DFT results

r²SCAN+D4 gives BaMgCO₃F₂ (space group P6₃/m) a calculated E_g^dir of 6.561 eV.
DFT-HSE06 predicts that Cd₄HgSeTe₄ (space group R3m) has a calculated E_g^dir of 0.780 eV.
vdW-DF3-opt1 gives Ag₂TlBiCl₆ (space group R3) (+2% biaxial strain in the (0001) plane) a calculated E_g^dir of 2.528 eV.
HSEsol gives MgCd₂Zn₂S₅ (space group Imm2) (+1% biaxial strain in the (001) plane) a calculated E_g^dir of 2.722 eV, an energy difference ΔE with respect to the unstrained lattice of 0.913 meV atom⁻¹ and a mean in-plane stress σ_∥ (positive = tensile) of 0.659 GPa.